Calculated properties

When D03 Fe3Co in Fm-3m (at 300 K) is calculated with r2SCAN meta-GGA, the frequency ω at which the normalized cumulative κL reaches 50% is 187 cm⁻¹ and the frequency ω at which the normalized cumulative κL reaches 90% is 254 cm⁻¹.